Crystal  Case  Method  Remark  Infrared intensity per cell, sum of the two in-plane polarizations [km/mol]
OH-terminated amorphous SiO2 (4.1 OH nm⁻²)  band of the antisymmetric Si-O stretch of O bonded to two Si (one mode per cell) at the reacting site before the step O-H* + O-SiH3* → (O)2SiH2* + H2 (earlier: SiH3(NiPr2) binds at O-H and loses NiPr2 as HNiPr2), A_cell = 1.5 nm²  PBEsol  not checked against measurements; one small patch, and a learned potential made the glass; rough, from few k-points  280